VZn2Se2S2 in P-4, superlattice, 2/2 stacking
functional: SevenNet-l3i5 (machine-learned potential)
GH: 18.03 GPa
Hill-averaged Young's modulus: 46.33 GPa
Voigt-Reuss-Hill Poisson ratio ν_VRH: 0.285
longitudinal sound velocity vl (polycrystalline): 3.808 km s⁻¹
transverse sound velocity vt of the polycrystalline aggregate: 2.088 km s⁻¹
Debye temperature (elastic): 243.2 K

NbTaB4 in P6/mmm, superlattice, 2/2 stacking
functional: PET-OMAD-S (machine-learned potential)
GH: 187.0 GPa
Hill-averaged Young's modulus: 453.5 GPa
c11: 525.7 GPa
c12: 112.5 GPa
c13: 180.3 GPa
c33: 376.8 GPa

Co2Fe3Mn3 in Pmm2, superlattice, 1/1 stacking
functional: PET-OMat-S (machine-learned potential)
GH: 135.1 GPa
Hill-averaged Young's modulus: 345.5 GPa
max. Γ phonon freq. (computed cell): 301.7 cm^-1
Voigt-Reuss-Hill Poisson ratio ν_VRH: 0.279
longitudinal sound velocity vl (polycrystalline): 6.972 km s⁻¹
transverse sound velocity vt of the polycrystalline aggregate: 3.860 km s⁻¹

Hf2ZnN in R-3m
functional: PET-OMAD-S (machine-learned potential)
GH: 81.02 GPa
Hill-averaged Young's modulus: 205.4 GPa
c11: 278.6 GPa
c12: 84.93 GPa
c13: 98.42 GPa
c33: 212.8 GPa

NiCoMn2 in Cmmm
functional: PET-OMat-S (machine-learned potential)
GH: 114.3 GPa
Hill-averaged Young's modulus: 274.8 GPa
max. Γ phonon freq. (computed cell): 317.1 cm^-1
Voigt-Reuss-Hill Poisson ratio ν_VRH: 0.202
longitudinal sound velocity vl (polycrystalline): 5.864 km s⁻¹
transverse sound velocity vt of the polycrystalline aggregate: 3.582 km s⁻¹

SnY2Ge in C2/m, superlattice, 2/2 stacking
functional: PET-MAD-S 1.6 (machine-learned potential)
GH: 42.07 GPa
Hill-averaged Young's modulus: 104.0 GPa
Voigt-Reuss-Hill Poisson ratio ν_VRH: 0.236
longitudinal sound velocity vl (polycrystalline): 4.482 km s⁻¹
transverse sound velocity vt of the polycrystalline aggregate: 2.635 km s⁻¹
Debye temperature (elastic): 296.2 K

Fe2Co4ZnSi in P4/mmm, 1 + 1 superlattice
functional: PBEsol
GH: 102.5 GPa
Hill-averaged Young's modulus: 267.3 GPa
Voigt-Reuss-Hill Poisson ratio ν_VRH: 0.304
longitudinal sound velocity vl (polycrystalline): 6.563 km s⁻¹
transverse sound velocity vt of the polycrystalline aggregate: 3.486 km s⁻¹
Debye temperature (elastic): 523.9 K

HgZnCd2S4 in Pm, superlattice, 1/1 stacking
functional: PET-OMat-S (machine-learned potential)
GH: 20.28 GPa
Hill-averaged Young's modulus: 54.16 GPa
Voigt-Reuss-Hill Poisson ratio ν_VRH: 0.335
longitudinal sound velocity vl (polycrystalline): 3.970 km s⁻¹
transverse sound velocity vt of the polycrystalline aggregate: 1.977 km s⁻¹
Debye temperature (elastic): 226.6 K